Simulation summary

Mn_{Pt}× (next to 1 Mn and 11 Pt) in MnPt8 intermetallic in I4/mmm (27-atom supercell, Pt-rich conditions) was studied in MACE-MPA-0 (machine-learned potential), where its E_f equals 0.6 eV.

Sb_{Sn} in HfPd9Sn2 intermetallic in P4/mmm (1 out of 4) was studied in DFT-r2SCAN, where its electronic density of states near the Fermi level (within about 0.4 eV) equals 0.259 states/eV per atom.

Within DFT-HSE06, Ag3AuIn4O8 in R-3m (remark: doubtful) is found to have a hole effective mass (harmonic mean over directions) of 1.046 m_e.

N_{C} in a sheet of Sc4C2F3 (1 out of 8) was studied in DFT-HSE06, where its electronic density of states near the Fermi level (within about 0.4 eV) equals 0.237 states/eV per atom.

Ga substituting for Al in In6AlN7 in R3m (1 in 4) was studied in DFT-PBEsol (remark: doubtful: it includes the strain energy of another functional's geometry), where its energy of substitution equals 1.4 eV.

Within DFT-r2SCAN, Sr_{K} in potassium rhenium oxide (KReO4) in C2/c (1 out of 4) is found to have a computed HOMO-LUMO energy gap ΔE_HL of 0.000 eV.

As_{Ge} in barium rhodium germanide (BaRh3Ge2) in Imma (1 out of 12) was studied in DFT-r2SCAN, where its energy of substitution equals -0.2 eV.

Y3Pt2Ni intermetallic in P4/mmm was studied in r²SCAN+rVV10, where its electronic density of states near the Fermi level (within about 0.2 eV) equals 0.531 states/eV per atom.

a (001)-oriented antiferroelectric KCN surface (thickness t = 10.5 Å) was studied in N12-SX, where its E_vac − E_CBM equals 1.0 eV.

Within N12, Si substituting for Al in NaMg2AlS4 in I-42m (1 in 8) (remark: doubtful: the moment doesn't fit the electron count, so bands are partly filled on this k-mesh) is found to have a net spin magnetic moment per cell of 0.751 μB and a maximum local spin moment of 0.169 μB.

Within DFT-HSE06, Hf_{Ta} in yttrium tantalum oxide (Y3TaO7) in Cmcm (1 out of 4) is found to have a computed HOMO-LUMO energy gap ΔE_HL of 0.000 eV and a maximum local spin moment of 0.236 μB.

Within DFT-HSE06, the (101) surface plane of La4YSn3 intermetallic in I4/mcm (thickness t = 11.1 Å) is found to have a work function of 3.1 eV.

Pt2Cu in R-3m was studied in DFT-PBEsol, where its V/N equals 14 Å³ per atom.

W_{Y}× in yttrium tungsten nitride (YWN3) in R3c (supercell size: 40 atoms, reference: pure elements) was studied in MACE-MPA-0 (machine-learned potential), where its E_f equals 3.6 eV.

aluminum gallium selenide (Al3GaSe6) in Cm was studied in PBEsol+D3(BJ) (remark: doubtful), where its effective mass of electrons equals 0.40 m_e.

Within DFT-HSE06, the (10-10) surface plane of Mg3Pt2PdGa3 intermetallic in P-62m (thickness t = 6.0 Å) (remark: doubtful: it includes the strain energy of another functional's geometry) is found to have a surface energy of 1.3 J/m^2.

V_{Ni}× in WNi2 intermetallic in Immm (27-atom supercell, Ni-rich conditions) was studied in PET-OMat-S (machine-learned potential), where its E_f equals 2.3 eV.

Hf_{Sc} (site 2 of 5) in Mg3Sc12Zr intermetallic in P4/mmm (1 out of 24) was studied in SevenNet-0 (machine-learned potential), where its energy of substitution equals 0.1 eV.

zirconium sulfide (Zr2S) in P-3m1 was studied in PET-MAD-S 1.6 (machine-learned potential), where its c44 equals 72.84 GPa, its Poisson's ratio ν_H in the Hill approximation equals 0.308, its polycrystalline longitudinal sound velocity equals 5.987 km/s, its speed of sound (shear waves, polycrystal) equals 3.152 km/s and its Debye temperature (elastic) equals 384.5 K.

A (101) slab of VCu2 intermetallic (≈10-Å-thick layer, film plane {331} in the underlying cubic frame, outermost Cu exchanged for Ag) was studied in DFT-r2SCAN, where its net spin moment equals 0.2 μB/atom.

Within PET-MAD-S 1.6 (machine-learned potential), Te_{Se}× in MgHgSeTe in Pmm2 (supercell size: 32 atoms, reference: pure elements) is found to have an E_f of 0.4 eV.

Within DFT-PBEsol, Co_{Pt} in C15 PuPt2 (1 out of 16) (remark: doubtful) is found to have an a-axis length of 7.569 angstrom, an average distance from the impurity site to the 6 nearest atoms of 2.588 angstrom and an atomic volume change ΔΩ/Ω_0 of -1.242 %.

Sc_{W} (site 1 of 2) in monoclinic WO3 in P21/c (1 out of 8) was studied in DFT-HSE06 (remark: doubtful), where its net spin magnetic moment per cell equals 1 μB.

Bi_{Se} in fischesserite Ag3AuSe2 (1 out of 8) was studied in WC (remark: doubtful: it includes the strain energy of another functional's geometry), where its energy of substitution equals 0.9 eV.